Simulation summary

1. ZnAlNO in Pca21, (100) surface, 5.5 Å film: DFT (LDA) CBM depth below vacuum 3.58 eV
2. HgGeS, slab model of the (11-20) surface, approximately 9 Å thick, with Sn on the outermost Ge sites: DFT (LDA) CBM depth below vacuum 4.30 eV
3. In3Ga2P3Sb2 in Cm, (010) surface, 4.2 Å film: DFT-PBEsol CBM depth below vacuum 3.65 eV
4. Hf2PtSe4Te2, Te(Se)^0 defect (site 2 of 4) in a sheet, 27-atom host supercell: WC CBM depth below vacuum 4.68 eV
5. Sr3SeTe2 in Immm, (001) surface, 20.6 Å film: mBEEF CBM depth below vacuum 2.65 eV
6. AlNbO4 in I41md, (110) surface, 9.1 Å film: DFT-r2SCAN CBM depth below vacuum 5.03 eV
7. SrFeO6I in P312, (11-20) surface, 5.2 Å film: DFT-r2SCAN (remark: not the ground state) CBM depth below vacuum 5.55 eV
8. AsS2 in C2, sheet, 2 layers: mTASK (remark: doubtful: the cells may differ in a second way, such as a distortion that only some of them made, so their differences needn't come from the stated change) CBM depth below vacuum 2.67 eV